We ran MACE-MPA-0 (machine-learned potential) on Au5Cr (P4/mmm, tetragonal) (remark: not the ground state) and found that its G_VRH is 21.61 GPa, its aggregate Young's modulus Y (VRH) is 61.35 GPa, its c11 is 142.3 GPa, its c12 is 110.6 GPa, its c13 is 125.1 GPa and its c33 is 143.3 GPa.

We ran PET-OMAD-S (machine-learned potential) on Mg3S5SeZn3 (P3m1, trigonal) and found that its G_VRH is 22.00 GPa, its aggregate Young's modulus Y (VRH) is 59.07 GPa, its c11 is 95.66 GPa, its c12 is 49.90 GPa, its c13 is 40.26 GPa and its c33 is 110.1 GPa.

We ran SevenNet-0 (machine-learned potential) on MgNiP (P-6m2, hexagonal) and found that its G_VRH is 30.32 GPa, its aggregate Young's modulus Y (VRH) is 84.27 GPa, its c11 is 246.9 GPa, its c12 is 186.8 GPa, its c13 is 73.55 GPa and its c33 is 124.9 GPa.

We ran MACE-MPA-0 (machine-learned potential) on Au2Cs3RbSb2 (Pm, monoclinic) and found that its G_VRH is 4.38 GPa, its aggregate Young's modulus Y (VRH) is 11.89 GPa, its Poisson's ratio (Hill) is 0.356, its aggregate compressional wave velocity VP is 1.884 km s⁻¹, its vt (polycrystal) is 0.892 km s⁻¹ and its Debye temperature from elastic constants is 85.79 K.

When C3NbTiW (Amm2, orthorhombic) is calculated with PET-MAD-S 1.6 (machine-learned potential), the G_VRH is 138.8 GPa, the aggregate Young's modulus Y (VRH) is 354.1 GPa, the Poisson's ratio (Hill) is 0.276, the aggregate compressional wave velocity VP is 6.998 km s⁻¹, the vt (polycrystal) is 3.893 km s⁻¹ and the Debye temperature from elastic constants is 582.1 K.

When InNaTe2 (R-3m, rhombohedral) is calculated with vdW-DF2, the G_VRH is 11.69 GPa, the aggregate Young's modulus Y (VRH) is 29.79 GPa, the c11 is 41.15 GPa, the c12 is 18.34 GPa, the c13 is 12.29 GPa and the c33 is 32.84 GPa.

We ran PET-OMat-S (machine-learned potential) on Rb2InBiIBr5 (P1) and found that its G_VRH is 4.65 GPa, its aggregate Young's modulus Y (VRH) is 12.33 GPa, its Poisson's ratio (Hill) is 0.325, its aggregate compressional wave velocity VP is 2.143 km s⁻¹, its vt (polycrystal) is 1.092 km s⁻¹ and its Debye temperature from elastic constants is 103.6 K.

When Ca2RuRhGe2 (P-4m2) is calculated with PET-OMat-S (machine-learned potential), the G_VRH is 38.92 GPa, the aggregate Young's modulus Y (VRH) is 96.98 GPa, the c11 is 146.3 GPa, the c12 is 49.48 GPa, the c13 is 37.87 GPa and the c33 is 70.57 GPa.